Computed values

compound  symmetry  functional  K0 [GPa]
ScZr2NbN4  P63/mmc  r²SCAN  263